First-principles data

Compound, Theory, Remark, Bond dissociation energy at 0 K [eV]
the gas-phase dissociation Ni(MeCp)(allyl) → Ni(allyl) + MeCp, r²SCAN-D4//ωB97X-D3(BJ), not checked against measurements, 4.14
the gas-phase dissociation SiF(OEt) → SiF + OEt, CCSD(T)//ωB97X-D3(BJ), not checked against measurements; a structure keeps a stray imaginary mode, 5.02
the gas-phase dissociation Hf(SiCl3)Cl3 → Hf(SiCl3)Cl2 + Cl, r²SCAN-D4//ωB97X-D3(BJ), not checked against measurements, 5.47
dissociation of GeH2(OH) into GeH(OH) and H in the gas phase, ωB97M-V//ωB97X-D3(BJ), not checked against measurements, 1.73